Computed values

Task: estimate the r²SCAN ΔSCF on r²SCAN+rVV10 geometries result for a surface Ir atom (bonded to 9 Ir, and to 2 C of the adsorbate; 0.2 Å above the adsorbate-free surface's top heavy atom) beside intact adsorbed acetylacetone (enol) on uncovered (111) face of iridium (θ = 0.98 nm⁻²) (remark: its lab check passed, but had no case like this).
Answer: binding energy Eb of the iridium 4f7/2 level with respect to the Fermi energy after calibration to one experimental line 60.66 eV, Ir 4f7/2 relative binding energy (substrate line set to zero) -0.14 eV, initial-state contribution to the substrate-referenced iridium 4f7/2 binding-energy shift -0.37 eV and final-state term of ΔEB(Ir 4f7/2) relative to the substrate peak 0.23 eV